Calculated properties

Within PET-MAD-S 1.6 (machine-learned potential), monoclinic YLuSi₂O₇ (space group C2) (+1.6% uniaxial deformation along [001]) is found to have a volume of 12.8 Å³ per atom.
tetragonal diplatinum silicide (under biaxial strain of +1% in the (001) plane, other dimensions fixed) was studied in PBE (remark: without LO-TO splitting), where its top optical phonon equals 315 cm⁻¹.